crystal; space group; case; functional; quadrupole coupling eQVzz/h of ⁷³Ge [MHz]; field-gradient asymmetry η; net spin on the atom (in its Voronoi cell) [electrons]
rutile GeO2; P42/mnm; Zn on Ge's site, charge -1, spin 1/2, about D2h symmetry, nucleus: Ge with 6 O at 1.87 to 1.91 Å, 5.32 Å from the atom with the most spin, mean of 4 alike; HSE06 hybrid DFT; 17.8; 0.82; 0.000